DFT results

KMgAuSe₂ (space group P2/c) was studied in r2SCAN+D3(BJ)+SOC, where its E_f equals -1.07 eV atom⁻¹.